{"compound": "OH/H-terminated Si(100)-(2×1) (one of each per dimer, all OH on the same side of the dimer row)", "system": "Si atom (in SiH2; bonded to 2 H, and to O and Si of the surface) of reacted SiH2 (turned into H3OSi (with OH from the slab, on Si)), at a coverage of 0.85/nm²", "method": "PBEsol ΔSCF on r2SCAN+rVV10 geometries", "remark": "not checked against measurements; the surface is metastable, as it has a lower form; other products may be lower", "Si 2p3/2 BE shift from Si with 2 bonded H neighbors in SiH2 vapor [eV]": -3.45}
{"compound": "fluorinated (001)-oriented m-ZrO2 slab with 7.5 bridge-bonded F atoms per nm²", "system": "Si atom (in C3H9Si; bonded to 3 C, and to O of the surface) of reacted SiMe3Cl (split into C3H9Si (on O) and Cl (on Zr)), at a coverage of 0.93/nm²", "method": "HSE06 ΔSCF on r2SCAN+rVV10 geometries", "remark": "not checked against measurements; other products may be lower", "Si 2p3/2 binding energy minus that of Si bonded to 3 C and one Cl in Si(CH3)3Cl gas [eV]": -0.66}
{"compound": "amorphous HfO2 with 6.7 OH per nm²", "system": "Si atom (bonded to 3 Cl and Si) of intact adsorbed Si2Cl6, coverage 0.84 per nm²", "method": "r2SCAN ΔSCF on r2SCAN+rVV10 geometries", "remark": "not checked against measurements; one small patch, and a learned potential made the glass; at best metastable, as a reacted form is lower", "Si 2p3/2 binding energy shift relative to Si bonded to 3 Cl and Si in gas-phase Si2Cl6 [eV]": -2.70, "ΔBE_initial-state(Si 2p3/2) vs. Si bonded to 3 Cl and Si in Si2Cl6(g) [eV]": -1.78, "relaxation contribution to the Si 2p3/2 chemical shift, referenced to silicon bonded to 3 Cl and one Si in the free Si2Cl6 molecule [eV]": -0.92}
{"compound": "Ru(0001), with a quarter layer of O in hcp hollows (2×2)", "system": "Si atom (in C8H20N2Si; bonded to 2 N, and to O and Ru of the surface) of reacted SiH2(NHtBu)2 (split into C8H20N2Si (on O and Ru) and 2 × H (on Ru)), coverage 0.57 per nm²", "method": "RPBE ΔSCF on r2SCAN+rVV10 geometries", "remark": "not checked against measurements; other products may be lower", "core-level Si 2p3/2 binding-energy shift (relative to Si bonded to 2 H and 2 N in gaseous SiH2(NHtBu)2, after adding the adsorbate-free surface's work function) [eV]": -0.61}
{"compound": "clean anatase TiO2(101)", "system": "Si atom (in F3Si; bonded to 3 F, and to O of the surface) of reacted SiF4 (split into F3Si (on O and Ti) and F (on Ti)), at a coverage of 0.86/nm²", "method": "HSE06 ΔSCF on r2SCAN+rVV10 geometries", "remark": "not checked against measurements; other products may be lower", "Si 2p3/2 BE shift from Si with 4 bonded F neighbors in SiF4 vapor [eV]": -2.38}
{"compound": "clean (100) surface of copper", "system": "Si atom (bonded to 2 N and 2 C) of intact adsorbed SiMe2(NMe2)2, at a coverage of 0.99/nm²", "method": "r2SCAN ΔSCF on r2SCAN+rVV10 geometries", "remark": "not checked against measurements; the hole is probably overscreened in this small cell", "core-level Si 2p3/2 binding-energy shift (relative to Si bonded to 2 N and 2 C in gaseous SiMe2(NMe2)2, after adding the adsorbate-free surface's work function) [eV]": 0.66, "final-state (screening) part of the Si 2p3/2 shift (relative to Si bonded to 2 N and 2 C in gaseous SiMe2(NMe2)2, after adding the adsorbate-free surface's work function) [eV]": -1.72}
{"compound": "AlN(10-10), with one NH2 on each top Al and one H on each top N", "system": "Si atom (in SiH3; bonded to 3 H, and to N of the surface) of the adsorbed product of the step N-H* + SiH3(NiPr2) → N-SiH3* + HNiPr2, coverage 1.08 per nm²", "method": "PBEsol ΔSCF on r2SCAN+rVV10 geometries", "remark": "not checked against measurements; the product may have lower forms", "ΔE_B(Si 2p3/2) relative to gaseous SiH3(NiPr2) (reference Si bound to 3 H and N) [eV]": -1.39}
{"compound": "hydroxylated wurtzite ZnO(10-10), with 3.0 terminal OH, 3.0 bridging OH and 3.0 H2O per nm²", "system": "Si atom (in ClH2Si; bonded to 2 H and Cl, and to O of the surface) of the adsorbed product of the step O-H* + SiH2Cl2 → O-SiH2Cl* + HCl, coverage 0.75 per nm²", "method": "PBEsol ΔSCF on r2SCAN+rVV10 geometries", "remark": "not checked against measurements; the product may have lower forms", "Si 2p3/2 core-level shift relative to Si bonded to 2 H and 2 Cl in gas-phase SiH2Cl2 [eV]": -2.39}